Computed values

Q: What does PET-OMat-S (machine-learned potential) give for rhombohedral NaBiTe2 (R-3m, No. 166)?
A: The formation energy is -0.5 eV per atom.

Q: What does PBEsol give for cubic AuPdIn (F-43m, No. 216)?
A: The formation energy is -0.1 eV per atom.

Task: estimate the MACE-MPA-0 (machine-learned potential) result for tetragonal NbCo2Cu (P4/mmm, No. 123).
Answer: formation energy 0.0 eV per atom

Q: What does PET-OMAD-S (machine-learned potential) give for hexagonal VMo3N4 (P-6m2, No. 187)?
A: The formation energy is -0.8 eV per atom.

Q: What does PBEsol give for monoclinic Cu3La2AlO6 (C2/m, No. 12)?
A: The formation energy is -2.2 eV per atom.

Task: estimate the PBEsol result for trigonal ScAlNAs (P3m1, No. 156).
Answer: formation energy -1.0 eV per atom

Task: estimate the PBE+D4 result for rhombohedral ZnCS3 (R-3c, No. 167) (remark: doubtful: it includes the strain energy of another functional's geometry).
Answer: formation energy -0.1 eV per atom

Q: What does PBEsol give for tetragonal MgZn2Te3 (I-4m2, No. 119)?
A: The formation energy is -0.5 eV per atom.